Calculated properties

Crystal & Space group & Case & Method & Remark & Result \\
\hline
ZrO2/SiO2 on Si(001) & - & O atom (bonded to 2 Si at 1.65 to 1.66 Å with an angle of 140°; 2.6 Å from the defect's centre; 2.9 Å into the amorphous SiO2 from the Si/SiO2 interface at the channel's upper face) at an O vacancy (charge 0; 2.2 Å into the amorphous SiO2 from the Si/SiO2 interface at the channel's upper face) in a stack & HSE06 ΔSCF & atoms' shifts narrowly missed their lab check; one small model of the interface & defect-induced shift in the O 1s binding energy of the same atom -0.38 eV \\
amorphous oxide of In and Zn in the atomic ratio 1:2 & - & Zn atom (bonded to 4 O; to 3 O without the defect; 3.75 Å from the defect) at interstitial H (charge -1; as H on metal; nearest metals Zn at 1.6 Å, Zn at 1.7 Å, In at 2.8 Å, Zn at 2.8 Å and Zn at 3.3 Å) & LAK on r²SCAN geometries & such values missed their lab check; a learned potential made the glass; usually not the lowest form at this charge & ⁶⁷Zn quadrupolar coupling constant C_Q -21.8 MHz \\
zinc blende InP & - & Se–vacancy defect pair (Se$_{P}$–V$_{In}$), spin-1/2 center with charge -1, near-Cs symmetry & DFT-HSE06 & - & summed spin population Σρ(In) 0.03 electrons; summed spin population Σρ(P) 0.96 electrons; summed spin population Σρ(Se) 0.00 electrons \\
amorphous oxide of In and Ga in the atomic ratio 3:1 & - & O atom (bonded to 2 In and 1 Ga; 2.86 Å from the defect) at an O vacancy (charge +2; the missing O was bonded to 3 In; nearest metals In at 2.5 Å, In at 2.6 Å, In at 2.9 Å, Ga at 3.1 Å and In at 3.2 Å) & DFT-r2SCAN & such values missed their lab check; a learned potential made the glass; includes a lasting rearrangement of the glass & C_Q (e²qQ/h) of ¹⁷O 6.33 MHz; asymmetry parameter of the nuclear quadrupole interaction 0.79 \\
a 4-atom Zn cluster on TiN(111), with a full layer of NH in the places of the next N & - & lowest heaped or upright form & r²SCAN+rVV10 & an idealized termination & shortest Zn-Zn bond length in the cluster 2.53 Å; shortest distance to a surface N atom 2.17 Å; overall charge state of the cluster from Bader charge analysis 0.25 e; sum of the Hirshfeld spin moments of the cluster atoms 0.0 μB; E$_{adh}$ (vs. isolated cluster at its as-adsorbed geometry, positive if bound) 0.95 eV \\
non-crystalline In–Ga–Zn oxide with [In]:[Ga]:[Zn] = 2:1:3 & - & Ga atom (bonded to 4 O; 3.93 Å from the defect) at an O vacancy (charge 0; the missing O was bonded to 2 In, 1 Ga and 1 Zn; nearest metals In at 1.7 Å, Zn at 1.9 Å, Ga at 2.1 Å, In at 2.7 Å and Zn at 3.7 Å) & DFT-r2SCAN & such values missed their lab check; a learned potential made the glass; the sign means little, as η is near 1 & C_Q(⁷¹Ga) -13.3 MHz; asymmetry parameter of the nuclear quadrupole interaction 0.91 \\
Ni2Al3 & P-3m1 & free-standing 1.11 nm thick (10-10) film, 10 atomic layers, both faces Al-terminated & DFT-r2SCAN & this method missed its lab check on elements' work functions & work function 4.03 eV \\
the reactant complex of the gas-phase protolysis RhF6 + CH3OH → Rh(CH3O)F5 + HF & - & quartet & ωB97X-D3(BJ) & - & r_H–F (bond formed during the reaction) 1.08 Å; Mayer bond order for the hydrogen–fluorine bond established in the course of the reaction 0.60 \\
amorphous Y$_2$Si$_2$O$_7$ with one added K atom & - & defect charge +1, ensemble average over cells & DFT-r2SCAN & a learned potential made the glass & Bader atomic charge of K at the TS of the hop 0.81 e; net spin moment at the migration saddle point 0.0 μB; distance between K and the closest neighboring atom in the activated state of migration 2.33 Å; glass strain energy at the top of the migration barrier 2.58 eV \\
SiH$_3$SiH* dissociation into SiH$_3$* and SiH* on the Co/Si-terminated CoSi$_2$(110) surface & - & - & rev-vdW-DF2 & this method missed its lab check; the barrier may be far too high, as the path may not begin at the reactant's lowest pose & intrinsic activation energy of the surface step, from the adsorbed reactant 1.02 eV \\
AlCpI2 adsorbed on Al-terminated D023-ZrAl3(110) & - & - & detailed balance with unit sticking on RPBE//rev-vdW-DF2 & the same calculation in rev-vdW-DF2 missed its lab check on binding energies; some starts fell apart, so it may be short-lived & log₁₀ of the desorption rate coefficient in s⁻¹ at 200 °C 6.8; log₁₀ of the desorption rate coefficient in s⁻¹ at 300 °C 8.6; log₁₀ of the desorption rate coefficient in s⁻¹ at 400 °C 9.9 \\
rutile TiO$_2$ (110) surface after fluorination (5.2 × 10¹⁴ terminal and 5.2 × 10¹⁴ bridging F atoms/cm²) & - & surface Ti atom (bonded to 4 O and 2 F, and to O of the adsorbate; 1.5 Å below the adsorbate-free surface's top heavy atom) beside intact adsorbed MeOH, surface coverage 0.87 nm⁻² & r²SCAN ΔSCF on r²SCAN+rVV10 geometries & its lab check passed, but had no case like this; one of several forms of this termination; the surface is metastable, as it has a lower form; less sure for a transition metal in a compound & Ti 2p3/2 BE shift from the substrate line (initial-state part only) 0.76 eV \\
GaAlAs2 (P-4m2) with Si on 1.56% of the As sites (3.4×10²⁰ cm⁻³) & - & ordered alloy, periodic array of neutral dopants, at the undoped r2SCAN lattice, no spin-orbit coupling & LAK on r²SCAN geometries & the same calculation in HSE06 missed its lab check & computed band gap change of the undoped host at the same hole concentration in a jellium background 0.004 eV; increase in the optical gap ΔE$_g$,opt (undoped host, equal hole density in jellium) 0.156 eV; optical mass of the pristine host at the same hole density with compensating jellium 0.484 m₀; unscreened Drude plasma frequency of the pure host with equivalent jellium-compensated hole doping 0.988 eV \\
baddeleyite (ZrO$_2$) & - & Ge–Ti defect pair (Ge$_{Zr}$–Ti$_{Zr}$), charge 0, atom: O with 1 Ge at 1.89 Å and 2 Zr at 2.20 to 2.23 Å, 1.9 Å from the defect & HSE06 ΔSCF on r²SCAN geometries & such values missed their lab check & O 1s XPS chemical shift vs. the equivalent site in the defect-free crystal -0.13 eV; O 1s binding energy minus its site-averaged value in the defect-free lattice 0.12 eV \\
interstitial H near the interface of Al2O3 on Ge(001) & - & 0.7 Å into the amorphous Al2O3 from interface 1, the upper (001) face of Ge against Al2O3, bonded to 1 O at charge +1, bonded to 1 O at charge -1 & DFT-HSE06 & one site in one model; shallow levels aren't counted; includes a wider rearrangement of the stack; the H stays a proton, with its electrons on the stack's own atoms; its depth differs with its charge & energetically favored charge state with E$_F$ at the VBM of germanium 1 e; thermodynamically stable charge state for E$_F$ at the Ge CBM -1 e \\
Ta diffusion along the coincidence interface of Ru(0001) with Si-terminated 3C-SiC(111) & - & matched at 4:3 surface cells, rotated by 30°, SiC strained by 1.4% and 1.4% & RPBE & the same calculation in r2SCAN missed its lab check; an idealized interface & energy of substitutional Ta relative to the lowest-energy Ta configuration there 0.00 eV; ΔE(Ta_Ru–V_Ru) vs. the lowest-energy Ta configuration there 1.94 eV \\
4H-SiC & - & C–Cl defect pair (C$_{Si}$–Cl$_{C}$), 4H polytype, charge +2, spin 1/2, on the hexagonal site of Si and the quasi-cubic site of C, about Cs symmetry, nucleus: Si with 4 C at 1.90 to 1.98 Å, 3.2 Å from the atom with the most spin & DFT-HSE06 & - & ∫(ρ↑ − ρ↓) dV over the atom's Voronoi cell 0.041 electrons; s-orbital spin population in the atom's PAW sphere 0.013 electrons; spin-up minus spin-down p occupation in the atom's PAW sphere 0.018 electrons \\
reaction HCOOH* → HCO* + OH* on Ru(10-15) precovered with 1.2 dmpd per nm² & - & 1.69 nm² cell, dmpd: 2,4-dimethylpentadienyl & harmonic transition-state theory on r²SCAN+rVV10//rev-vdW-DF2 & the same calculation in rev-vdW-DF2 missed its lab check on clean surfaces' barriers & 200 °C forward rate constant, log10(k/s⁻¹) 8.6; 300 °C forward rate constant, log10(k/s⁻¹) 9.4; 400 °C forward rate constant, log10(k/s⁻¹) 10.0; log10 of the reverse rate constant in s⁻¹ at 300 °C, per site at unit coverages -2.2 \\
A-type La$_2$O$_3$ & - & La-site Cr (Cr$_{La}$), charge -1, spin 2, about C1 symmetry, nucleus: Cr with 4 O at 2.00 to 2.11 Å, part of the defect and with the most spin & r²SCAN on HSE06 geometries & transition-metal guests' couplings missed their lab check; the orbital term is left out, and may be large; in a test radical the isotropic part was over 25% off the all-electron value & isotropic ⁵³Cr hyperfine coupling constant -6.15 MHz; ⁵³Cr dipolar hyperfine coupling A$_{dip}$ (A∥ = A$_{iso}$ + 2A_dip) -3.68 MHz \\
wet-etch scission of the Si-O bond in the silicon oxynitride cluster Si(NH$_2$)$_2$(OH)-OSiH$_3$ by HF plus HCl & - & 3 additional explicit water molecules, 1 M preassociated etchant, associative pathway & ωB97M-V/SMD//B3LYP-D4 & this method missed its lab check; in ωB97M-V/SMD it lies below a neighboring minimum, so is no barrier from that side & ΔG‡(TS2, H transfer) measured from the separated reactants at 25 °C -47.7 kJ mol⁻¹; free energy of the fifth transition state (hydrogen transfer) with respect to the isolated reactants at 25 °C -92.3 kJ mol⁻¹; Gibbs energy of the sixth transition state relative to the separated reactants, H transfer, 25 °C -83.0 kJ mol⁻¹ \\
amorphous As$_2$Se$_3$ with one added Co atom & - & +3 charge state, Fermi level at the middle of the gap, averaged over supercells using the most stable site in each & DFT-r2SCAN & not checked against measurements; a learned potential made the glass; charge or spin leaves the guest in some cells; the guest binds to a flaw of the glass in some cells & solution energy referenced to bulk Co 1.73 eV; solution energy referenced to the isolated Co atom -2.89 eV \\
bare WC(0001), ending in W & - & ordered monolayer of the thiol C18H38S (R-SH → RS* + ½ H2, R = octadecyl), areal density 5.47 nm⁻², 2-molecule supercell & rev-vdW-DF2 & this kind of calculation missed its lab check; such tilts were far too large & average chain tilt angle with respect to the surface normal 27 ° \\
α-PbO$_2$ phase of TiO$_2$ with 1 P substituting for Ti and 1 N for O per 16-formula-unit cell & - & lowest-energy configuration found, zero stress, space group P1 & HSE06 on r²SCAN+rVV10 geometries & not checked against measurements; the α-PbO2-type cell's phonons weren't tested & computed bandgap 3.6 eV \\
a-SiOₓ, x = 1.75, with a single Ir interstitial & - & +1 charge state, Fermi level at the middle of the gap, averaged over supercells using the most stable site in each & PBEsol on r²SCAN geometries & not checked against measurements; the glass is a bond-switching model & solution energy referenced to bulk Ir 3.30 eV; solution energy referenced to the isolated Ir atom -5.07 eV \\